Compound; Space group; Theory; ⟨dNN⟩ (Sc site, 6-fold coordination) [Å]
ScNbO4; C2/m; DFT-r2SCAN; 2.114